DFT results

crystal  method  remark  insulator density [g/cm³]  insulator's optical permittivity
a-Hf2Sc2O7 in contact with GaN  r2SCAN  a learned potential made the glass  6.48  4.06